DFT results

According to transition-state theory on rev-vdW-DF2//r2SCAN+rVV10, tetrakis(ethylmethylamido)hafnium adsorbed on a full inhibitor layer of acetic acid (bound by AcOH → C2H3O2* + ½ H2; 7.6 per nm²), less one molecule per cell, on clean Ru(0001) (1.57 nm² cell, gas at 10 Pa) (remark: not checked against measurements; with estimated vibrations) has a log10 of the equilibrium fractional coverage by the intact molecule, ignoring reactions (250 °C) of -11.7.

According to transition-state theory on HSE06-D3(BJ)//r2SCAN+rVV10, (cyclopentadienyl)tris(dimethylamido)hafnium adsorbed on a full inhibitor layer of butyl(dimethylamino)dimethylsilane (bound by SiMe2(nBu)(NMe2) + H* → SiC6H15* + C2H7N; 2.1 per nm²), less one molecule per cell, on amorphous SiO2 with 4.1 OH per nm² (1.45 nm² cell, gas at 10 Pa) (remark: not checked against measurements; one patch of a glass that a learned potential made; the slab has a lower form; with estimated vibrations) has a log10 of the equilibrium fractional coverage by the intact molecule, ignoring reactions (250 °C) of -5.5.

At the transition-state theory on optB88-vdW//r2SCAN+rVV10 level, (dimethylamino)trimethylsilane adsorbed on β-phase Si3N4 (0001) facet with areal densities [Cl] = 6.0 nm⁻² and [NH] = 6.0 nm⁻² (1.50 nm² cell, gas at 10 Pa) (remark: not checked against measurements) shows a log10 of the equilibrium fractional coverage by the intact molecule, ignoring reactions (250 °C) of -7.6.

At the transition-state theory on r2SCAN+rVV10 level, trimethylindium adsorbed on a full inhibitor layer of butanethiol (bound by BuSH → C4H9S* + ½ H2; 5.9 per nm²), less one molecule per cell, on bare Mo(110) (1.54 nm² cell, gas at 10 Pa) (remark: not checked against measurements; with estimated vibrations) shows a log10 of the equilibrium fractional coverage by the intact molecule, ignoring reactions (250 °C) of -9.3.